Simulation summary

| Formula | Case | Method | Remark | Result |
|---|---|---|---|---|
| Ge_2O≡Ge dangling bond near the Ge(001)/Al2O3 interface | 0.3 Å into the Ge from interface 2, the lower (001) face of Ge against Al2O3, total charge 0, reaction: Ge-H → H in one of that atom's back bonds | r2SCAN + harmonic transition-state theory | one path at one site in one model; only H's modes are counted; no tunnelling; not checked against measurements | kf,H/kf,D at 125 °C 2.0; kf,H/kf,D at 400 °C 1.7 |
| missing O atom near the SiO2-on-4H-SiC interface on the polar faces (model 3) | 0.6 Å into the amorphous SiO2 from interface 2, the C face, (000-1), of 4H-SiC against SiO2, total charge 0, reaction: Si-C + H2 → Si-H + H-C | r2SCAN + harmonic transition-state theory | one path at one site in one model; may include a change elsewhere in the stack; only H's modes are counted; no tunnelling; not checked against measurements | kf,H/kf,D at 125 °C 1.3; kf,H/kf,D at 400 °C 1.6; H/D KIE for the reverse step at 125 °C 3.2; H/D KIE for the reverse step at 400 °C 2.2 |